DFT results

We ran DFT-LDA on a Sn_{In} center (site 1 of 3) in In₆GaSb₇ (C2/m, #12) (1/18 substitution) (remark: doubtful: it includes the strain energy of another functional's geometry) and found that its substitution energy is 0.05 eV.
We ran r2SCAN meta-GGA on a Hf_{Ti} center in Ti₆Pt₇Al₁₆ (Fm3̄m, #225) (1/6 substitution) and found that its substitution energy is -0.31 eV.
We ran DFT-LDA on In substituting for Al in Nb2Cr3Al (R-3m) (1 in 4) (remark: doubtful: it includes the strain energy of another functional's geometry) and found that its substitution energy is 1.74 eV.
When Te substituting for Se in Zr2Se (P63/mmc) (1 in 8) is calculated with MS-B86bl (remark: doubtful: it includes the strain energy of another functional's geometry), the substitution energy is 1.15 eV.
We ran WC on Bi substituting for Nb in NbS (P-3m1) (1 in 18) (remark: doubtful: it includes the strain energy of another functional's geometry) and found that its substitution energy is 4.63 eV.
We ran vdW-DF-C09 on an Y_{Hf} center in dihafnium sulfide (Hf₂S) (P6₃/mmc, #194) (1/16 substitution) (remark: doubtful: it includes the strain energy of another functional's geometry) and found that its substitution energy is 0.03 eV.
When Co substituting for Ti in Ruddlesden–Popper Sr3Ti2O7 (I4/mmm) (1 in 4) is calculated with DFT-LDA (remark: doubtful: it includes the strain energy of another functional's geometry), the substitution energy is 7.39 eV.
When As substituting for S (site 2 of 3) in NbW2S3Te3 (Cm) (1 in 9) is calculated with HSE06 hybrid DFT (remark: doubtful: it includes the strain energy of another functional's geometry), the substitution energy is 1.67 eV.
When an Au_{Ag} center in Ba₂AgZn₃ (Fmmm, #69) (1/4 substitution) is calculated with HSE06 hybrid DFT (remark: doubtful: it includes the strain energy of another functional's geometry), the substitution energy is -0.88 eV.
We ran r2SCAN meta-GGA on a Bi_{Si} center (site 2 of 2) in CaSi₃ (I4/mmm, #139) (1/48 substitution) and found that its substitution energy is 0.81 eV.
We ran TM on a Mo_{W} center (next to 2 Se and 4 Te) in a sheet of ordered WSe₀.₅Te₁.₅ (1/12 substitution) (remark: doubtful: it includes the strain energy of another functional's geometry) and found that its substitution energy is -0.58 eV.
We ran r2SCAN meta-GGA on an Ag_{Mg} center (site 4 of 7) in Mg₁₄YSn (Amm2, #38) (1/42 substitution) and found that its substitution energy is -0.31 eV.
When an In_{Zn} center (site 1 of 2) in BeZn₃O₄ (Pmn2₁, #31) (1/12 substitution) is calculated with HSE06 hybrid DFT (remark: doubtful: it includes the strain energy of another functional's geometry), the substitution energy is 1.86 eV.
We ran optB86b-vdW on an As_{S} center in CuHfNS (R3̄m, #166) (1/8 substitution) (remark: doubtful: it includes the strain energy of another functional's geometry) and found that its substitution energy is 1.91 eV.
We ran SCAN+rVV10 on a Pb_{Mg} center in MgLaPd₄In₂ (R3̄m, #166) (1/4 substitution) (remark: doubtful: it includes the strain energy of another functional's geometry) and found that its substitution energy is 1.76 eV.
When a Ti_{Zr} center in ZrCuGa (F4̄3m, #216) (1/8 substitution) is calculated with r2SCAN+SOC (remark: doubtful: it includes the strain energy of another functional's geometry), the substitution energy is 0.62 eV.